Calculated properties

We ran DFT (LDA) on tetragonal VTiO4 (I-4m2, tetragonal) and found that its density of states within about 0.2 eV of the Fermi level is 0.531 states/eV per atom, its spin polarisation near the Fermi level is 87.59 % and its largest spin moment on one atom is 0.832 μB.